Calculations on O$_{6}$PbSrTi$_{2}$ in P4mm, tetragonal with SevenNet-l3i5 (machine-learned potential) yield a softest optical mode frequency at q = 0 (negative if unstable) of -73.83 cm^-1. With PW91, we obtain for MnFe3 in Pmm2 a softest optical mode frequency at q = 0 (negative if unstable) of 166.1 cm^-1. Calculations on GeSi$_{2}$Sn in Pm, monoclinic (ε$_{biax}$ = +4.5% in the (010) plane, all other strains zero) with PET-MAD-S 1.6 (machine-learned potential) yield a softest optical mode frequency at q = 0 (negative if unstable) of 57.54 cm^-1. Calculations on AlFeLa$_{2}$O$_{6}$ in P4/mmm, tetragonal with MACE-MPA-0 (machine-learned potential) yield a softest optical mode frequency at q = 0 (negative if unstable) of -160.9 cm^-1.